Simulation summary

[PET-MAD-S 1.6 (machine-learned potential)] Ta2O5 (Cmmm), (010) surface, 6.5 Å film: γ_surf = 0.8 J m-2
[PET-OMat-S (machine-learned potential)] AlBAs2 (R3m), (11-20) surface, 3.7 Å film: γ_surf = 0.4 J m-2
[GGA-PBEsol] Fe₃Ni₂ (No. 12), (110) face, film thickness 7.5 Å: γ_surf = 2.8 J m-2
[GGA-PBEsol] Ni₂Cu₃ (No. 71), (001) face, film thickness 12.7 Å (remark: doubtful: it includes the strain energy of another functional's geometry): γ_surf = 3.1 J m-2